Computed values

Al3NiCoIrZr3 in #143 by HSE => near-Fermi-level density of states (DOS, window half-width ≈ 0.4 eV) 0.396 states/eV per atom
Al3RuHf2 in #166, neutral hafnium vacancy, 24 atoms/cell by N12 => near-Fermi-level density of states (DOS, window half-width ≈ 0.4 eV) 0.714 states/eV per atom